DFT results

hydroxylated α-cristobalite SiO2(101) (single silanols, 4.9 OH/nm²), reaction O-TaCl2(OH)2* + H2O → O-TaCl(OH)3* + HCl (co-reactant's ligand exchange; following O-H* + TaCl5 → O-TaCl4* + HCl and then O-TaCl4* + H2O → O-TaCl3(OH)* + HCl and then O-TaCl3(OH)* + H2O → O-TaCl2(OH)2* + HCl; the grafted Ta is bonded to one O and one OH of the surface), 1.63 nm² surface cell; transition-state theory on RPBE//r2SCAN+rVV10 (remark: r2SCAN+rVV10 missed its lab check on barriers; the products lie above the transition state; the saddle may be that of another motion); log10 of the rate constant of crossing the barrier in s⁻¹ (from the adsorbed state, 300 °C) 10.0; log10 of the rate constant of crossing the barrier in s⁻¹ (from the adsorbed state, 400 °C) 10.5